formula; space group; case; method; remark; result
F8LuU; P-42m, no. 111; -; r2SCAN+U; the magnetic order is undecided; "maximum magnetic moment on an individual atom 0.86 μB; net magnetization 0.09 T; energy of the lowest non-ferromagnetic order relative to the ferromagnetic state -0.1 meV per magnetic atom"
LiMg2MnO4; P4/mmm, no. 123; -; r2SCAN+U; -; "crystal density 4.06 g/cm3; electronic DOS g(EF) 0.07 per eV per atom"
Mg2VO3; P-3m1; -; r²SCAN; -; atomic volume 9.4 Å3/atom
BaSrGa4H4; P-3m1; -; r²SCAN; -; heat of formation -0.53 eV/atom
GaLiS2; I-42d, no. 122; -; vdW-DF3-opt2; -; heat of formation -1.08 eV/atom
Fe4MnSi2Ti; P4/mmm, no. 123; -; r²SCAN; -; "maximum magnetic moment on an individual atom 2.79 μB; net magnetization 0.00 T; magnitude of the spin polarisation P at the Fermi energy 0.0 %; energy of the lowest non-ferromagnetic order relative to the ferromagnetic state -10.8 meV per magnetic atom"
AgP2; P2_1/c, no. 14; -; HSE06; -; calculated direct band gap 1.34 eV
Al4CuEu2Ge2; I4/mmm, no. 139; -; r²SCAN; -; net spin moment 0.00 Bohr magnetons per atom
Ba4FHgLiTl; P4/nmm, no. 129; -; r²SCAN; -; "maximum magnetic moment on an individual atom 0.09 μB; net magnetization 0.01 T; magnitude of the spin polarisation P at the Fermi energy 12 %; energy of the lowest non-ferromagnetic order relative to the ferromagnetic state 8 meV per magnetic atom"
B2 RuAl; Pm-3m; (110) surface; r²SCAN; -; work function Φ 4.77 eV
CrMnO4; I4_1/a, no. 88; -; r2SCANh; -; heat of formation -2.00 eV/atom
LaRuSiH; P4/nmm; -; r²SCAN; -; net spin moment 0.00 Bohr magnetons per atom
F6InSc; I4/m, no. 87; -; r2SCAN0; -; net spin moment 0.00 Bohr magnetons per atom
Br6MnRb2; Fm-3m, no. 225; -; r2SCAN+rVV10; -; atomic volume 30.2 Å3/atom
MAX-phase CGaV2; -; -; PBEsol, at 300 K with vibrations; -; atomic volume at room temperature with phonon contributions (PBEsol) 11.70 Å3/atom
Ti5Ga3; P63/mcm; -; r²SCAN; -; net spin moment 0.22 Bohr magnetons per atom